DFT results

According to HSE06 on HSE06+D3(BJ) geometries, a Hf atom (bonded to 6 O at 1.96 to 2.23 Å; 4.9 Å from the defect's centre; 2.9 Å into the amorphous HfO2 from the interface) at interstitial H (charge +1; 1.7 Å into the amorphous HfO2 from the interface) in a stack of amorphous HfO2 on monolayer WSe2 (remark: one small model of the interface; includes a wider rearrangement of the stack) has a q_Hf (IAO, ground state) of 1.55 e.